YSc2Rh3 (P4/mmm, #123); PET-OMAD-S (machine-learned potential); V/N: 17.2 Å³ per atom
CaY2Pt3 (P4/mmm, #123), in the CaSc2Pt3 lattice; r2SCAN; mean density of states in a window of roughly ±0.2 eV centred on EF: 0.409 states/eV per atom; directionally averaged bare plasma frequency: 6.827 eV; ħω_p,ab: 6.791 eV; bare c-axis plasma frequency ωp,c: 6.899 eV; direction-averaged resistivity scaling figure of merit (ρ0λ): 9.922 10⁻¹⁶ Ω m²; bulk resistivity × MFP, basal plane: 9.916 10⁻¹⁶ Ω m²